Computed values

With r2SCAN with HSE06 band edges, we obtain for Nb on Zn's site in Ba3ZnNb2O9 (P-3m1) (in the growth that favours it most) (remark: further charges may be stable) a formation energy with Fermi level in mid gap of -3.78 eV. Calculations on Bi4In2S9 (P-3c1) with r2SCAN with spin–orbit coupling (remark: The undoped crystal's own electrons and holes change the coefficient by 10 μV/K or more up to 10¹⁸ per cm³ at 600 K and up to 10¹⁹ at 900 K, and the second set's often at heavier doping and lower temperature too. Those values hang on the gap, and on giving electrons and holes the same relaxation time. r2SCAN usually makes a gap too narrow. HSE06 gives these bands a gap of 0.86 eV) yield a undoped conductivity over relaxation time (c, 300 K) of 5.4e-06 ×10¹⁸ per Ω m s, a undoped conductivity over relaxation time (c, 600 K) of 0.0055 ×10¹⁸ per Ω m s and a undoped conductivity over relaxation time (c, 900 K) of 0.067 ×10¹⁸ per Ω m s. With r2SCAN meta-GGA, we obtain for Ca2IrGa3 (R-3m) a quadrupole coupling size (Ir) of 61.9 MHz and a highest NQR line (Ir) of 31.0 MHz. Calculations on Mo vacancy in Ba2MgMoO6 (Fm-3m) with r2SCAN with HSE06 band edges yield a unpaired electrons (charge +2) of 2. With r2SCAN meta-GGA, we obtain for FeTc2O8 (C2/m) a spin wave stiffness of 100 meV Å² and an exchange stiffness of 1.0 pJ/m. Calculations on the 197Au Mössbauer spectrum of Ca2Ni3AuGe4 (P-4m2) with r2SCAN meta-GGA yield a quadrupole splitting (Au) of 0.43 mm/s, a field gradient Vzz (Au) of 4.05 ×10²¹ V/m² and a field gradient's asymmetry (Au) of 0.00. With r2SCAN meta-GGA, we obtain for tetragonal Mn3Co4Al intermetallic (I4/mmm) a lowest plasmon of 16.55 eV and a width of hyperbolic range of 0.00 eV. Calculations on orthorhombic ZrIrP (zirconium iridium phosphide) (Pnma) with r2SCAN meta-GGA yield a field gradient Vzz (Ir) of 3.63 ×10²¹ V/m² and a field gradient's asymmetry (Ir) of 0.08. With r2SCAN+rVV10 with HSE06 band edges, we obtain for a native Be interstitial (Be_i) in orthorhombic ZnBeTe2 (zinc beryllium telluride) (Pmn2_1) a transition level above valence band (+2/+1) of 0.56 eV, a transition level below conduction band (+2/+1) of 2.01 eV, a transition level above valence band (+1/0) of 0.92 eV, a transition level below conduction band (+1/0) of 1.65 eV and a transition level below conduction band (0/-2) of 0.33 eV. With HSE06 with spin–orbit coupling, we obtain for the junction between In0.25Al0.4375Ga0.3125N and In0.25Al0.75N, (0001) orientation, at the in-plane lattice constant of GaN (remark: this method failed a lab check: barrier for holes) a hole barrier from the first layer into the second of 0.216 eV. Calculations on P-4m2 Si3Ge(210) [diamond structure (310)] on C2/m MgMoO4(110) with r2SCAN+rVV10 yield a work of separation of 0.65 J/m² and an interface dipole of 1.54 eV. Calculations on tetragonal Sr2YAg intermetallic (P4mm) with r2SCAN meta-GGA yield a plasma frequency of 2.02 eV, a rms Fermi velocity of 3.43 ×10⁵ m/s, a resistivity times mean free path of 46.7 ×10⁻¹⁶ Ω m², a lowest plasma frequency of 0.40 eV, a highest plasma frequency of 2.46 eV and a resistivity times mean free path along best axis of 31.8 ×10⁻¹⁶ Ω m². With r2SCAN with HSE06 band edges, we obtain for interstitial O in Zn3O(SO4)2 (P21/m) a transition level above valence band (+2/+1) of 0.21 eV. Calculations on orthorhombic BaLaAuS3 (barium lanthanum gold sulfide) (Cmcm) with r2SCAN with spin–orbit coupling yield a undoped Seebeck coefficient (a, 900 K) of -579 μV/K, a undoped Seebeck coefficient (b, 900 K) of -450 μV/K and a undoped Seebeck coefficient (c, 900 K) of -315 μV/K. Calculations on orthorhombic Cu2HgSiTe2Se2 (Fmm2) with r2SCAN+rVV10 yield a quadrupole coupling size (Hg) of 167 MHz, a highest NQR line (Hg) of 87.0 MHz and a field gradient's asymmetry (Si) of 0.55. Calculations on tetragonal BaScSn intermetallic (P4/nmm) with r2SCAN meta-GGA yield a mean field temperature of 564 K and a Curie Weiss temperature of 514 K. Calculations on rhombohedral MgTi2VO6 (magnesium titanium vanadium oxide) (R3) with r2SCAN with spin–orbit coupling yield a magnetic anisotropy energy of -0.017 meV per magnetic atom. Calculations on rhombohedral Ba2YbTaO6 (barium ytterbium tantalum oxide) (R-3) with r2SCAN shifted to the HSE06 gap yield an onset of direct absorption at 1 per μm of 5.03 eV, a computed onset above band gap of 0.10 eV, an onset of direct absorption at 10 per μm of 5.10 eV, a direct absorption at 589 nm of 0.00 per μm and an efficiency of an ideal solar cell 0.5 μm thick by direct absorption of 0.0 %. With r2SCAN meta-GGA, we obtain for trigonal HfFe2P2 (hafnium iron phosphide) (P-3m1) (remark: With all its spins parallel, the crystal lies 77 meV per spin above this order in r2SCAN, which is far more than in the model. So its spins don't follow the model, and none of these values can be relied on) a Curie Weiss temperature of -56 K. Calculations on RaFeCm2S5 (I4cm) with r2SCAN meta-GGA yield a net moment of 10 μB per formula unit and a magnetisation of 0.56 T. With r2SCAN+rVV10, we obtain for NiS(11-20) on RuP2(010) a shortest distance across of 2.11 Å and an interface dipole of 0.32 eV. Calculations on MgGeP2(101) on AgGaS2(101), coincidence cell 3 with r2SCAN+rVV10 yield a work of separation of 0.97 J/m² and an interface dipole of -0.98 eV. With r2SCAN with spin–orbit coupling, we obtain for tetragonal Ni4Cu intermetallic (I4/m) a magnetic anisotropy constant of 0.28 MJ/m³, a magnetic anisotropy energy of 0.023 meV per magnetic atom, a magnetic anisotropy field of 1.2 T, a magnetic hardness parameter of 1.02 and a bound on the energy product of 68 kJ/m³. Calculations on orthorhombic BaV2O6·H2O (P2_12_12_1) (on the r2SCAN structure) with G0W0@r2SCAN yield a computed least direct gap of 5.42 eV. Calculations on trigonal PbNpOsO6 (lead neptunium osmium oxide) (P-31c) with r2SCAN+U yield a field gradient Vzz (Os) of -3.79 ×10²¹ V/m², a field gradient's asymmetry (Os) of 0.62, a quadrupole coupling size (Os) of 78.8 MHz and a highest NQR line (Os) of 41.9 MHz. Calculations on the 193Ir Mössbauer spectrum of orthorhombic Sc11Ir4Al9 intermetallic (Cmmm) with r2SCAN meta-GGA yield a quadrupole splitting (Ir) of 5.06 mm/s, a field gradient Vzz (Ir) of 28.7 ×10²¹ V/m² and a field gradient's asymmetry (Ir) of 0.97. Calculations on Au(111) on BiOCl(001) with r2SCAN+rVV10 yield a spacing of 2.99 Å. Calculations on holes in rhombohedral BiSb3Te6 (R3m) with HSE06 with spin–orbit coupling yield a Seebeck coefficient at 900 K (doping 1e+18 per cm³) of 57 μV/K, a Seebeck coefficient at 900 K (doping 1e+19 per cm³) of 95 μV/K and a Seebeck coefficient at 900 K (doping 1e+21 per cm³) of 76 μV/K. Calculations on orthorhombic CrMnB2 (chromium manganese boride) (Amm2) with r2SCAN with spin–orbit coupling yield a magnetic anisotropy constant of 0.34 MJ/m³ and a magnetic anisotropy energy of 0.072 meV per magnetic atom. Calculations on tetragonal SrFe2C2 (strontium iron carbide) (I4/mmm) with r2SCAN with spin–orbit coupling yield an orbital moments (spins along a, Fe) of 0.039 μB. Calculations on La2Fe3 (P-3m1) with r2SCAN with spin–orbit coupling yield an orbital moments (spins along c, La) of -0.023 μB and an orbital moments (spins along a, La) of -0.016 μB. Calculations on MgHf2MnIr2Al2 (P-4m2) with r2SCAN meta-GGA yield a field gradient's asymmetry (Hf) of 0.87.